Q: What does RPBE//rev-vdW-DF2 give for the step HCOOH* → HCO* + OH* on the (101̄5) surface of ruthenium precovered with 1.8 PhEt per nm² (1.69 nm² cell, PhEt: ethylbenzene) (remark: the clean surface's cell may differ in width)?
A: The energy of the transition state less that on the clean surface, both relative to the gas is 0.33 eV.